Simulation summary

formula	symmetry	method	elastic constant C<sub>33</sub> [GPa]	elastic constant C<sub>44</sub> [GPa]
trigonal Bi3 Ga2 In1	P3m1	DFT (PBEsol)	72.47	15.91